AlGeO3 (P-31m, No. 162) / r2SCAN / lattice thermal conductivity in its best direction at 300 K by the Boltzmann equation in r2SCAN 50.64 W/(m K) / rise in the lattice thermal conductivity in r2SCAN at 300 K with one isotope of each element 3.74 %